ordered Mg<sub>0.5</sub>Cd<sub>0.5</sub>Te [Pmn2<sub>1</sub>] by rSCAN → enthalpy of formation -0.8 eV atom⁻¹
NiPdHf [I4mm] by optPBE-vdW → mean atomic volume 16 Å^3/atom
zinc tin antimonide [I-42d], biaxial ε<sub>∥</sub> = +1.2%, (001) plane by PBEsol → mean atomic volume 31 Å^3/atom
HfTiHg [P4/nmm], on the lattice of HfTiAg by PBEsol → electronic DOS in a window of about ±0.2 eV centered on the Fermi energy 1.014 states/eV per atom
In<sub>2</sub>Ga<sub>3</sub>S<sub>2</sub> [R-3m] by vdW-DF3-opt1 → electronic DOS in a window of about ±0.2 eV centered on the Fermi energy 0.333 states/eV per atom
CuNiBa [P-6m2] by SG4 → lowest optical phonon frequency at Γ (imaginary shown as negative) 92.07 cm^-1
WHfS2Se2 [R3m] by LDA → enthalpy of formation -1.1 eV atom⁻¹
GaCd<sub>2</sub>Ag [R3m] by PET-MAD-S 1.6 (machine-learned potential) (remark: without LO-TO splitting) → highest-frequency Γ mode without LO–TO splitting 157 cm^-1
ordered ZrTa<sub>0.5</sub>Nb<sub>0.5</sub>O<sub>4</sub>F [P2], (001) plane strained biaxially by +2.25%, remaining dimensions unchanged by PBEsol (remark: without LO-TO splitting) → highest-frequency Γ mode without LO–TO splitting 865 cm^-1
ordered Mg<sub>0.5</sub>Cd<sub>0.5</sub>Ge<sub>2</sub> [P2/m] by r2SCAN → mean atomic volume 22 Å^3/atom
TaRh2 [P21/m] by HSE06 → electronic DOS in a window of about ±0.4 eV centered on the Fermi energy 0.452 states/eV per atom
GeBi<sub>2</sub>Se<sub>4</sub> [R-3m], under 0.5 GPa by rVV10 → lowest optical phonon frequency at Γ (imaginary shown as negative) 19.36 cm^-1
CdHf<sub>5</sub> [P4/mmm], [100] axis strained uniaxially by +2% by SevenNet-l3i5 (machine-learned potential) → lowest optical phonon frequency at Γ (imaginary shown as negative) 39.47 cm^-1
Ga<sub>2</sub>CuAsSe<sub>2</sub> [I-4m2], same cell size and shape as CuGa<sub>2</sub>AsTe<sub>2</sub> by HSE06 → theoretical E<sub>gap</sub> 0.3 eV
CdI2Cl [C2] by PBEsol → avg. distance from I to its 2 NNs 2.742 Å, avg. distance from Cl to its 2 NNs 2.566 Å
Zn<sub>2</sub>Ba<sub>2</sub>AsSbF<sub>2</sub> [P4mm] by PBE0-1/3 → theoretical lowest direct band-gap energy E<sub>dir</sub> 1.690 eV
Th<sub>2</sub>NAsO [P3m1], biaxial ε<sub>∥</sub> = +1.5%, (0001) plane by r2SCAN → lattice parameter a 4.119 Å, cell parameter along the c axis 6.913 Å, crystal density 9.302 g/cc, ⟨d<sub>NN</sub>⟩ 2.486 Å, minimum first-shell distance around As 3.046 Å, distance from arsenic to the furthest atom in its first coordination sphere 3.596 Å
LiFeHf2O6 [R3] by r2SCAN (remark: doubtful) → electron effective mass m* 4.85 mₑ
Mo<sub>3</sub>TiTa<sub>2</sub> [P4/mmm] by PET-OMat-S (machine-learned potential) → enthalpy of formation -0.1 eV atom⁻¹
Al<sub>7</sub>As<sub>5</sub>Sb<sub>2</sub> [R3m] by PET-OMat-S (machine-learned potential) → lowest optical phonon frequency at Γ (imaginary shown as negative) 35.31 cm^-1
GaAuNi<sub>2</sub> [P4/mmm] by r2SCAN → lowest optical phonon frequency at Γ (imaginary shown as negative) 97.77 cm^-1
CuNbTi<sub>2</sub> [Fm-3m], same cell size and shape as Ti<sub>2</sub>NbPd by r2SCAN → electronic DOS in a window of about ±0.2 eV centered on the Fermi energy 0.939 states/eV per atom, avg. Fermi velocity v<sub>F</sub> 2.701 10⁵ m/s, isotropically averaged Drude plasma energy 3.824 eV, direction-averaged ρλ 10.65 10⁻¹⁶ Ω m²
ZnBe<sub>3</sub>S<sub>2</sub>Se<sub>2</sub> [R3m], biaxial ε<sub>∥</sub> = -1.5%, (0001) plane by r2SCAN → mean atomic volume 17 Å^3/atom
Mg2Cd2Zn2Te5Se [C2] by r2SCAN → ε<sub>∞</sub> (isotropic average) 6.521, mean long-wavelength refractive index 2.554